Simulation summary

ZnHf₂N in R3̄m, under biaxial strain of -2.4% in the (0001) plane / DFT (r2SCAN) / wavenumber of the lowest-lying optical phonon at the Brillouin zone centre (negative if imaginary): 112.6 cm-1
Se₄O₉ in R3̄, under biaxial strain of -2% in the (0001) plane / MACE-MPA-0+D3(BJ) (machine-learned potential) (remark: without LO-TO splitting) / highest-frequency Γ mode without LO–TO splitting: 725 cm-1